| compound | symmetry | case | experiment | method | remark | result |
|---|---|---|---|---|---|---|
| Ga4N2PAs | P3m1 | neutral Ga vacancy (next to 3 N), 32-atom cell | - | PBE+D3(BJ) | - | average DOS within approximately ±0.4 eV of the Fermi level 0.229 states/eV per atom |
| rutile germanium(IV) oxide(100) slab | No. 136 | t_film = 8.9 Å | - | LDA | - | CBM depth below vacuum 6.5 eV |
| Zn5MgO6 | No. 156 | point defect V_O× (site 1 of 6), 36 atoms per supercell | - | r2SCAN | - | avg. 1NN radial relaxation around the defect (+ outward, − inward) -0.086 angstrom; max. displacement of host atoms 0.325 angstrom |
| Ta4ScLuY2O16 | No. 5 | - | - | HSE06 | - | computed energy gap 5.5 eV |
| Si2C | Imm2 | (100) surface, 8.1 Å film | - | PBEsol | - | valence band maximum below the vacuum level 5.1 eV |
| AgAuCd2 | No. 225 | point defect Zn_Au, doped with 25% zinc | - | LDA | - | average DOS within approximately ±0.4 eV of the Fermi level 0.243 states/eV per atom |
| PbSiGe2 | No. 115 | point defect Ga_Si, 1 out of 8 | - | SevenNet-l3i5 (machine-learned potential) | - | ΔE_sub -0.1 eV |
| SnCu2Ag | - | (100)-cut slab, thickness: approx. 9 Å, indexing: ordered cell, substitution: In for outermost Sn | - | r2SCAN | - | WF 4.6 eV |
| MoWSe4 | No. 8 | 2D sheet, 1-layer | - | r2SCAN+D3(BJ) | - | valence band maximum below the vacuum level 5.4 eV |
| NbTaC2 | No. 187 | point defect O_C (next to 3 Nb and 2 Ta), 1 out of 16 | - | SevenNet-l3i5 (machine-learned potential) | - | ΔE_sub -1.6 eV |
| SnGe6Pb | No. 156 | - | - | PBEsol | - | average DOS within approximately ±0.4 eV of the Fermi level 0.102 states/eV per atom |
| InGaP2 | P3m1 | - | Ga0.5In0.5P (alloy, F-43m): band gap = 1.9 eV (298 K, direct, random alloy (disordered Ga/In)) | HSE06@PBE | - | computed direct band gap 1.179 eV |
| TiHf2SiO8 | No. 3 | - | - | PBEsol | - | average distance between Ti and its 6 nearest neighbours 1.972 angstrom; average distance between Si and its 6 nearest neighbours 1.819 angstrom |
| copper | - | (110)-cut slab, thickness ~9 Å, Ni replacing the outermost Cu atoms | - | PBEsol | doubtful | average DOS within approximately ±0.2 eV of the Fermi level 0.924 states/eV per atom |
| NbTaNa2O6 | No. 123 | - | - | revPBE | doubtful | CBM effective mass 0.41 m₀ |
| WTiBSe | No. 187 | point defect V_W×, 32-site supercell, all Δμ = 0 relative to the elemental phases | - | PBEsol | - | energy of formation 1.1 eV |
| NiMoSi | No. 216 | - | - | r2SCAN | - | average DOS within approximately ±0.2 eV of the Fermi level 0.414 states/eV per atom; Fermi velocity averaged over the Fermi surface 1.683 10⁵ m/s; spin polarization around the Fermi energy 38.38 %; largest on-site spin moment 1.139 Bohr magnetons |
| Al5Sb4As | No. 82 | - | - | HSE06@PBE | - | computed energy gap 1.8 eV |
| GaInPSb | No. 25 | - | - | vdW-DF2 | - | computed energy separation between the highest filled and lowest empty states 0.000 eV |
| Li2CdPd | Fm-3m | In substituting for Cd, 25% In | - | AM05 | doubtful | average DOS within approximately ±0.4 eV of the Fermi level 0.285 states/eV per atom |
| MgBaGe(100) slab | No. 129 | t_film = 11.6 Å | - | BLYP | - | WF 2.6 eV |
| NiCoIrSi6 | No. 156 | - | - | LDA | - | average DOS within approximately ±0.2 eV of the Fermi level 0.236 states/eV per atom |
| tetragonal scheelite bismuth vanadium tetraoxide | No. 88 | point defect Cl_O, doped with 12.5% chlorine | - | PBE0 | - | computed energy separation between the highest filled and lowest empty states 3.654 eV; total spin magnetic moment of the cell 1 Bohr magnetons |
| Al5PAs3Sb(010) slab | No. 44 | t_film = 8.2 Å | - | PBE | - | computed energy gap 0.8 eV |
| cobalt metal(111) slab | No. 225 | t_film = 6.0 Å | Co (Fm-3m): mean surface energy = 2.282 J/m² (high temperature, near melting point) | MACE-MPA-0 (machine-learned potential) | - | specific surface energy 2.3 J m⁻² |
| Ga2AlN3 | Cmc21 | neutral Al-on-Ga antisite (site 2 of 2), 24-atom cell, from the pure elements | - | PBE | doubtful: it includes the strain energy of another functional's geometry | energy of formation -1.9 eV |
| magnesium chromite | No. 141 | point defect V_Mg×, 28 atoms per supercell | - | PBEsol | - | avg. 1NN radial relaxation around the defect (+ outward, − inward) 0.082 angstrom; max. displacement of host atoms 0.083 angstrom |
| delafossite CuRhO2 | R-3m | (11-20) surface, 6.1 Å film | - | r2SCAN | - | CBM depth below vacuum 4.4 eV |
| Ti8CN3 | Cmmm | O substituting for N (site 2 of 2), 1 in 6 | - | PBEsol | - | ΔE_sub -1.5 eV |
| W3NbS4Se4 | No. 6 | point defect Se_W× (next to 2 S and 4 Se), 24-site supercell, all Δμ = 0 relative to the elemental phases | - | SevenNet-0 (machine-learned potential) | doubtful: it includes the strain energy of another functional's geometry | energy of formation 4.3 eV |
| HfTa4NbC6 | P2/m | B substituting for C (site 1 of 4), 1 in 12 | - | PBEsol | - | lattice parameter a 5.486 angstrom; b-axis length 3.169 angstrom; lattice constant c 7.747 angstrom; mean distance between the dopant and its 6 nearest neighbours 2.252 angstrom; relative change in mean atomic volume 0.669 % |
| Ti6C5N | No. 12 | point defect O_C (site 1 of 3), 1 out of 15 | - | SevenNet-0 (machine-learned potential) | - | ΔE_sub -4.0 eV |